| Compound | Symmetry | Theory | Result |
|---|---|---|---|
| GdGaO3 | Pnma | DFT-HSE06 | heat of formation -2.77 eV/atom |
| Ag3AsO4 | P-3m1, No. 164 | DFT-r2SCAN | K0 74 GPa |
| CaSeO3 | P2_1/c, No. 14 | DFT-r2SCAN | calculated bandgap 4.82 eV |
| W2Si | Fddd | DFT-PBEsol | shear modulus 156 GPa; modulus of elasticity in tension 398 GPa |